We ran r2SCAN+rVV10 on Pm-3m ScAl3(100) on I41/amd YSi2(001) and found that its work of separation is 2.81 J/m², its shortest distance across is 2.57 Å and its contact potential is -0.888 eV. We ran r2SCAN+rVV10 on Fm-3m SrCl2(111) on F-43m InP(100), fit 4 and found that its work of separation is 0.321 J/m², its shortest distance across is 2.80 Å and its interface dipole is -0.153 eV. When the interface of AlxGa1−xAs (x = 0.375) with In0.625Ga0.375As0.5P0.5, (001) orientation, at the in-plane lattice constant of GaAs is calculated with HSE06 + SOC, the electron barrier from the first layer into the second is -0.516 eV, the hole barrier from the first layer into the second is -0.146 eV, the calculated first layer's gap is 1.81 eV and the calculated second layer's gap is 1.15 eV. When B1 MgO(100) on monoclinic As2Se3(010) is calculated with r2SCAN+rVV10, the work of separation is 0.382 J/m², the shortest distance across is 2.89 Å and the interface dipole is -0.153 eV. We ran r2SCAN+rVV10 with HSE06 band edges on trigonal Pd3P2S8(0001) contacted by hexagonal Be(0001) (remark: this method failed a lab check: a barrier's change between two metals on one substrate) and found that its electron barrier is 1.19 eV and its hole barrier is 1.33 eV. When Cmcm Gd3NbO7(010) on Pbca ZnAs(100) is calculated with r2SCAN+rVV10, the work of separation is 1.08 J/m², the shortest distance across is 2.02 Å and the interface dipole is -0.689 eV. When Fd-3m Mg2GeO4(111) on P-3m1 TiS2(0001) is calculated with r2SCAN+rVV10, the shortest distance across is 1.60 Å. We ran r2SCAN+rVV10 on Mo(110) bonded to polar orthorhombic hafnia-structured ZrO2(110) (remark: this method failed a lab check: a work of adhesion's change between two substrates) and found that its work of separation is 1.94 J/m², its work of adhesion (at most twice the metal's surface energy) is 1.94 J/m² and its contact angle is 115 degrees. We ran r2SCAN+rVV10 on Ca(001) bonded to Sc2O3(110) and found that its spacing is 1.74 Å. We ran r2SCAN+rVV10 on P21/m ZrTe3(10-1) on Pnma Sb2S3(100) and found that its shortest distance across is 2.88 Å and its interface dipole is 0.187 eV. When B1 MgO(100) contacted by α-V3S(100), fit 2 is calculated with r2SCAN+rVV10 with HSE06 band edges (remark: this method failed a lab check: a barrier's change between two metals on one substrate), the electron barrier is 2.53 eV and the hole barrier is 4.16 eV. When Y5Hf3N8 (R-3m) is calculated with r²SCAN, the calculated band gap is 0.00 eV. We ran r2SCAN+rVV10 with HSE06 band edges on a cubic CaF2(110)/tetragonal SnO(001) heterostructure and found that its valence offset (film less substrate) is -4.48 eV and its conduction offset (film less substrate) is 4.77 eV. We ran r2SCAN+rVV10 on cubic PbTe(100) on cubic SnTe(100) and found that its work of separation is 0.689 J/m², its shortest distance across is 3.18 Å and its interface dipole is -0.143 eV. We ran r2SCAN+rVV10 on CsCl-type HoMg(111) on hexagonal MoTe2(0001) (remark: this method failed a lab check: work of separation) and found that its work of separation is 1.08 J/m². We ran r2SCAN+rVV10 with HSE06 band edges on a K2NiF4-type Ba2ZrS4(001)/hexagonal YCuO2(10-10) heterostructure and found that its valence offset (film less substrate) is 0.270 eV and its conduction offset (film less substrate) is -2.30 eV. We ran r2SCAN+rVV10 on cubic HfO2(110) on cubic ZnTe(110) and found that its work of separation is 0.801 J/m², its shortest distance across is 1.85 Å and its interface dipole is -1.45 eV. When a cubic YN(100)/tetragonal AgAlSe2(110) heterostructure is calculated with r2SCAN+rVV10 with HSE06 band edges, the valence offset (film less substrate) is 0.266 eV and the conduction offset (film less substrate) is -0.981 eV. We ran r2SCAN+rVV10 with HSE06 band edges on cubic MgSe2(100) contacted by cubic ScAl3(100) (remark: this method failed a lab check: a barrier's change between two metals on one substrate) and found that its electron barrier is 2.01 eV and its hole barrier is 0.658 eV. When an orthorhombic SrH2(100)/orthorhombic CaH2(001) heterostructure is calculated with r2SCAN+rVV10 with HSE06 band edges, the valence offset (film less substrate) is 0.408 eV and the conduction offset (film less substrate) is 0.489 eV. We ran r2SCAN+rVV10 on ferroelectric orthorhombic HfO2(210) on α-B6O(01-12) and found that its work of separation is 2.70 J/m², its shortest distance across is 1.47 Å and its interface dipole is -2.06 eV. We ran r2SCAN+rVV10 on cubic CaSe(100) on rhombohedral CdCN2(11-20) and found that its work of separation is 0.620 J/m², its shortest distance across is 2.46 Å and its interface dipole is 0.0680 eV. When an orthorhombic CaCl2(010)/rhombohedral LaCuO2(11-20) heterostructure is calculated with r2SCAN+rVV10 with HSE06 band edges, the valence offset (film less substrate) is -0.937 eV and the conduction offset (film less substrate) is 2.29 eV. We ran r2SCAN+rVV10 on cubic GaAs(110) on tetragonal AlGaAs2(100) [zincblende (110)] and found that its work of separation is 1.86 J/m², its shortest distance across is 2.45 Å and its interface dipole is 0.0539 eV.